DFT results

Within r2SCAN, a Ga atom (with a share of the trapped electrons; neighbours O at 1.86, 1.86 and 1.97 Å; nearest metal Ga at 2.57 Å; 1.44 Å from the defect) at an O vacancy (charge 0; the missing O was bonded to 2 Ga and 1 Zn; nearest metals Ga at 1.4 Å, Zn at 1.7 Å, Ga at 1.8 Å, Zn at 3.3 Å and Ga at 3.5 Å) in non-crystalline Ga-Zn oxide of metal composition Ga:Zn = 2:1 (remark: a learned potential made the glass) is found to have a change in atomic-sphere s occupancy Δns (same atom, with the defect minus without) of 0.08.
Within LDA, wurtzite GaN with Be on 4.17% of the cation sites and Zr on 4.17% of the cation sites (stress-free, one quasi-random Ga44Be2Zr2N48 cell) (remark: not checked against measurements) is found to have a lattice parameter a of 3.156 Å and a lattice parameter c of 5.129 Å.
The (Y_Hf + Al_Hf) complex in baddeleyite-type HfO2 (charge -1, spin 1/2, about C1 symmetry, nucleus: O with 3 Hf at 2.10 to 2.15 Å and 1 O at 2.17 Å, 2.17 Å from the atom with the most spin) was studied in HSE06 (remark: this charge is never the stable one), where its principal component of A(¹⁷O) with the smallest absolute value equals -0.72 MHz, its oxygen-17 hyperfine interaction tensor eigenvalue with the middle absolute value equals -1.08 MHz, its largest-magnitude principal value of the ¹⁷O hyperfine tensor equals -214 MHz and its A_iso^core(¹⁷O) equals 60.5 MHz.
Ru(CO)4(ads) → Ru(CO)3(ads) + CO(ads) on RuAl(100) (Al termination, H precoverage 13.0 nm⁻²) (supercell area of 1.07 nm²) was studied in harmonic transition-state theory on r2SCAN+rVV10//rev-vdW-DF2 (remark: the same calculation in rev-vdW-DF2 missed its lab check on clean surfaces' barriers; the layer rearranges into a higher form than its reference, and a lower one may exist; it may split as it lands; the saddle has no imaginary mode on a rigid slab; may be too fast, as any rise to the separated fragments isn't counted), where its base-10 logarithm of the forward reaction rate constant in s⁻¹ at 200 °C equals 11.6, its base-10 logarithm of the forward reaction rate constant in s⁻¹ at 300 °C equals 11.8 and its base-10 logarithm of the forward reaction rate constant in s⁻¹ at 400 °C equals 11.9.
Within r2SCAN molecular dynamics, the recoil ejection of Ru from the surface of Ru(0001), with a full layer of H in fcc hollows (outward normal kick, Ru site with 9 Ru-Ru and 3 Ru-H bonds to the surface, 1.04 Å down from the uppermost atom, 1.01 nm² surface cell at 0 K) (remark: this method missed its lab check on differences between elements' cohesive energies; it probably has to squeeze past another atom) is found to have an energy threshold for recoil-induced ejection (E_thr) of 8.38 eV and a threshold recoil energy / frozen-atom removal energy of 1.02.
the aqueous GeH3-SiH3 + NH2O⁻ reaction (Ge–Si cleavage, SiGe cluster model) (microsolvated by 3 additional H2O, c(etchant) = 1 mol/L, direct path without an adduct) was studied in LC-ωPBE-D3(BJ)/SMD//B3LYP-D4 (remark: this method missed its lab check; ωB97M-V's barriers for Ge and SiGe are far above those from measured etch rates), where its Gibbs free energy of activation ΔG‡ at 25 °C for the greatest climb from the reactants or any previously reached minimum equals 129.7 kJ/mol and its per-bond log10 TST rate (rate in s⁻¹) for 1 M etchant at T = 25 °C equals -9.9.
Within LAK with a full core hole on r2SCAN geometries, an O atom (of a hydroxyl; neighbours Ga at 1.93 Å (which has 4 O), Zn at 2.05 Å (4 O), In at 2.24 Å (6 O); H at 0.980 Å; 0.98 Å from the defect) at interstitial H (charge +1; as a hydroxyl; nearest metals Ga at 2.4 Å, Zn at 2.6 Å, In at 2.7 Å, Ga at 2.8 Å and In at 2.9 Å) in non-crystalline In–Ga–Zn oxide with [In]:[Ga]:[Zn] = 2:2:1 (broadened by 1 eV, energy scale aligned to the experimental peak of ZnO) (remark: such values missed their lab check; a learned potential made the glass) is found to have a leading-edge position of the O K-edge XAS at σ_abs = 0.25 Mb of 534.56 eV, a spectral centroid Ec of the oxygen K-edge absorption in the range 528 to 548 eV of 539.53 eV and a photon energy hν of the single maximum in the O K-edge photoabsorption cross-section of 538.1 eV.
Within HISS, an N dangling bond (backed by two Si) near the interface of Si3N4 on GaN(1-100) (3.4 Å into the amorphous Si3N4 from interface 2, Fermi level at the VBM of GaN, against H2 molecules) (remark: one site in one model; not checked against measurements) is found to have a formation energy in charge state +1, referenced to the H-passivated site of 0.05 eV, a formation energy in charge state 0, referenced to the H-passivated site of 2.39 eV and a formation energy in charge state -1, referenced to the H-passivated site of 5.08 eV.
An In atom (neighbours O at 2.08, 2.10, 2.14, 2.17 and 2.21 Å; nearest metal Zn at 3.16 Å; 2.41 Å from the defect) at an O vacancy (charge +2; the missing O was bonded to 2 In and 1 Ga; nearest metals Ga at 2.2 Å, In at 2.3 Å, In at 2.4 Å, Zn at 3.0 Å and In at 3.0 Å) in non-crystalline In–Ga–Zn oxide with [In]:[Ga]:[Zn] = 4:1:1 was studied in r2SCAN (remark: not checked against measurements; a learned potential made the glass; includes a lasting rearrangement of the glass; without the cell's charged background, about 0.2 eV higher per unit of positive charge; with the core hole its sign may differ), where its In 1s BE shift (initial state only) vs. mean In BE of the defect-free film equals 0.30 eV and its initial-state In 1s core-level binding energy shift relative to the same atom in the defect-free structure equals 0.64 eV.
Within PBEsol on r2SCAN geometries, one impact of a neutral 5 eV O atom on rearranged form of bare β-Si3N4(0001) (incident along the normal, on a line that passes 1.78 Å from N 0.8 Å below the top and 0.46 Å from Si 1.9 Å below the top, slab at 0 K, at the moment of the greatest force on the projectile) (remark: not checked against measurements; one trajectory, not a mean) is found to have a potential energy V (zero for the slab at rest with the projectile far away) of 2.70 eV.
An O atom (bonded to 1 In, 1 Ga and 2 Zn at 2.04 to 2.13 Å) in non-crystalline In–Ga–Zn oxide with [In]:[Ga]:[Zn] = 2:1:3 (defect-free, melt-quenched sample 6) was studied in r2SCAN with semicore states (remark: such values missed their lab check; a learned potential made the glass), where its nuclear quadrupole coupling constant C_Q of ¹⁷O equals 2.79 MHz.
Within rev-vdW-DF2//r2SCAN+rVV10, the reaction N(surface) + 2 H2O(g) → 2 O(surface) + NH3(g) + 1/2 H2(g) on initially clean ZrN(100) with 2.4 nm⁻² of N replaced, each by 2 O (0.84 nm² supercell) (remark: not checked against measurements; a rebuilt layer, which a real surface needn't reach) is found to have a ΔEr averaged over coverage from 0 to this value of -1.84 eV and a mean ΔE_rxn from 1.2 nm⁻² up to this coverage of -2.04 eV.